1. MoPt4Rh4 [P1]: r²SCAN volume-normalised absorption cross-section of a small spherical particle in water over 400–700 nm 7.3 μm²/μm³, volume-normalised absorption cross-section of a small spherical particle in water over 700–1350 nm 1.8 μm²/μm³